Simulation summary

LDA predicts that TiRuGe (P63/mmc) (remark: doubtful) has a density of electronic states g(E) within roughly 0.2 eV on either side of the Fermi level of 0.624 states/eV per atom.

optB88-vdW predicts that Zn2Sn2BiP2As (C2) (remark: doubtful: it includes the strain energy of another functional's geometry) has an E_f of -0.08 eV/atom.

HSE06 gives WMn2Ga (Fm-3m) a total magnetic moment per atom of 1.41 μB per atom.

rVV10 gives Sn2PbGeSe2Te2 (Pm) (+1.6% biaxial strain in the (001) plane, other dimensions held) a lowest optical-branch frequency at the BZ center (negative for an imaginary mode) of 17.26 1/cm.

r2SCAN predicts that AgCu5 (P4/mmm) has a calculated electronic band gap of 0.00 eV.

TM predicts that ScPt2In (P63/mmc) has a volume per atom of 18.5 Å3/atom.

HISS gives ordered PbZr0.5Ti0.5O3 (Cm) (-4.5% (010) biaxial strain) a calculated electronic band gap of 3.67 eV.

WC predicts that L12 Ag3In has a calculated electronic band gap of 0.00 eV.